DFT results

crystal	symmetry	system	theory	result
Fe2Pt	Fd-3m	spins up-up-down-down	GGA-PBEsol	largest local spin magnetic moment μ_spin 2.105 μ_B
Cd2SeTe	P4/nmm	+3% uniaxial strain along [100]	LAK	DOS within ~0.2 eV of EF 0.154 states/eV per atom